Simulation summary

[r2SCAN] ZrGe2 (Cmcm), dilute As solute (remark: it replaces Ge): solution enthalpy at the solid solubility limit = 0.73 eV, ΔV = 1.9 Å³ per solute atom
[r2SCAN] Cr2Al (No. 139), (110) slab, top layer Cr2Al, then Cr2Al: work function Φ = 4.79 eV